amorphous In-Ga oxide (In:Ga = 1:5), O atom (bonded to 3 Ga at 1.84 to 1.89 Å) (the 2nd highest in coupling of 3 such), defect-free, quenched sample 6 by DFT-r2SCAN (remark: such values missed their lab check; a learned potential made the glass) => quadrupole coupling C_Q of ¹⁷O 5.29 MHz, field-gradient asymmetry η 0.24
V_O with added F near the a-SiO<sub>2</sub>/a-InGaZnO<sub>4</sub> interface, 0.3 Å into the amorphous SiO2 from interface 1 by DFT-HSE06 (remark: one site in one model; a nearby site is lower; a lower state of another sort isn't counted; not checked against measurements) => binding energy (positive if bound) relative to interstitial F 3.8 Å into the amorphous SiO2 (Fermi level at the VBM of amorphous InGaZnO4) 3.34 eV
gaseous TiCl4(thf)⁻, doublet, anion of: tetrachloro(tetrahydrofuran)titanium by ωB97X-D3(BJ) => highest Hirshfeld spin population on one Cl atom 0.03, Hirshfeld spin population on the tetrahydrofuran ligand 0.02
hydroxylated hexagonal La<sub>2</sub>O<sub>3</sub>(0001) surface at a coverage of 10.0 OH nm⁻², N atom (in C12H29N3Ta; bonded to C and Ta; accepting an H bond from O) of the adsorbed product of the step O-H* + Ta(NtBu)(NEt2)3 → O-Ta(NtBu)(NEt2)2* + HNEt2, coverage 0.83 per nm² by r2SCAN on r2SCAN+rVV10 geometries (remark: one of several forms of this termination; the surface is metastable, as it has a lower form; the product may have lower forms; a little less sure, as it converged slowly) => Bader charge of N (with the core hole, counting its charge) -1.19 e, adsorbate's gain of Bader electrons with the core hole (which overstates the charge transfer) 0.22